Simulation summary

* Na1 O3 Sb1 [Fd-3m], neutral Sb vacancy, 40-atom cell, from the pure elements: PET-OMat-S (machine-learned potential) formation energy 12.99 eV
* HfZrTaSe6, neutral Se vacancy (next to 1 Hf and 2 Zr) in a sheet, 27-atom cell, from the pure elements: r2SCAN formation energy 3.02 eV
* ScAlN2 [P-6m2], neutral Al vacancy, 48-atom cell, from the pure elements: LDA formation energy 6.85 eV
* Al1 Ga5 P6 [P3m1], neutral Ga-on-P antisite defect (site 2 of 6), 36-atom cell, from the pure elements: PBE formation energy 2.43 eV
* Ag1 F3 Rb1 [Pm-3m], neutral Ag vacancy, 35-atom cell, from the pure elements: r²SCAN+SOC (remark: doubtful: it includes the strain energy of another functional's geometry) formation energy 2.08 eV
* Al1 As2 B3 P2 [R3m], neutral Al-on-As antisite defect (4-fold site), 32-atom cell, from the pure elements: LDA formation energy 1.70 eV
* As1 In3 Sb2 [I-4m2], neutral As vacancy, 30-atom cell, from the pure elements: SevenNet-l3i5 (machine-learned potential) formation energy 1.92 eV
* Al5 N6 Sc1 [Cm], neutral N vacancy (site 2 of 6), 36-atom cell, from the pure elements: SevenNet-0 (machine-learned potential) formation energy 4.88 eV
* Ga1 In1 P2 [P3m1], neutral In-on-P antisite defect (next to 3 Ga and 1 In), 36-atom cell, from the pure elements: PBEsol (remark: doubtful) formation energy 2.43 eV
* Ga1 In1 Te2 [R-3m], neutral Te-on-In antisite defect, 28-atom cell, from the pure elements: LDA (remark: doubtful: it includes the strain energy of another functional's geometry) formation energy 0.77 eV
* Ge1 Sb2 Te4, neutral Te vacancy (next to 3 Ge and 3 Sb) in a sheet, 28-atom cell, from the pure elements: PBE formation energy 1.46 eV
* Mo1 N1 [P3m1], neutral Mo vacancy, 36-atom cell, Mo-rich: r2SCAN (remark: doubtful: it includes the strain energy of another functional's geometry) formation energy -1.34 eV
* 4H-SiC, neutral F in an interstitial position, 32-atom cell, C-rich: r²SCAN+rVV10 (remark: doubtful: it includes the strain energy of another functional's geometry) formation energy 2.02 eV
* Bi2 Se3 [Pnma], neutral F in an interstitial position, 40-atom cell, Bi-rich: PBE+D3(BJ) formation energy -2.03 eV
* stumpflite (PtSb), neutral Pt vacancy, 32-atom cell, Sb-rich: PBE formation energy -0.18 eV
* Al1 N1, neutral interstitial N, 36-atom cell, Al-rich: PET-OMat-S (machine-learned potential) formation energy 7.54 eV